Compound	Space group	Case	Functional	Remark	Result
CuMgF4	No. 65	-	PET-OMat-S (machine-learned potential)	-	volume 11.5 Å³ per atom
ordered Cd0.625Hg0.125Zn0.25Se	No. 156	-1% uniaxial deformation along [0001]	SevenNet-l3i5+D3(BJ) (machine-learned potential)	-	energy relative to the unstrained cell 0.485 meV/atom; uniaxial stress, positive in tension -0.566 GPa
LuIn2Ga	P4/mmm	-	PET-MAD-S 1.6 (machine-learned potential)	-	volume 21.7 Å³ per atom
HfZrO4	P-4m2	-0.75% biaxial strain in the (001) plane	PBEsol	-	volume 10.9 Å³ per atom
ordered Si0.5Ge0.5	No. 216	cell parameters taken from SiSn	r2SCAN	-	bulk modulus 20 GPa
ZrSi7C8	P3m1	-	HSE06@PBE	-	computed band gap 1.41 eV
Nb5TiC5	No. 8	-	PBEsol	-	volume 11.8 Å³ per atom
Sn2ZrNbO8	No. 115	-	r2SCAN	doubtful	density of states within about 0.4 eV of the Fermi level 0.252 states/eV per atom
ordered Cd0.75Hg0.25S	No. 156	-	Stillinger-Weber (force field)	-	volume 24.9 Å³ per atom
ordered NiAs0.5Sb0.5	No. 187	-	PBEsol	-	elastic constant C13 106.3 GPa; elastic constant C33 212.4 GPa; elastic constant C44 50.59 GPa
Ni6FeMn	No. 123	+1.5% isotropic strain within the (100) plane	MEAM (force field)	-	volume 11.4 Å³ per atom
GaYN2	No. 141	-	HSE06	-	computed smallest direct gap 2.694 eV